4H-silicon carbide (P6_3mc), C monovacancy next to a vanadium substitutional on Si, 4H polytype, charge +2, spin 1/2, on the hexagonal site of C and the quasi-cubic site of Si, about Cs symmetry, nucleus: V with 3 C at 1.93 to 2.06 Å, part of the defect and with the most spin; DD-PBE0 on HSE06 geometries (remark: transition-metal guests' couplings missed their lab check; the orbital term is left out, and may be large); Fermi contact contribution to the ⁵¹V hyperfine coupling -56.3 MHz; dipolar ⁵¹V hyperfine coupling T (A∥ = a_iso + 2T) -77.2 MHz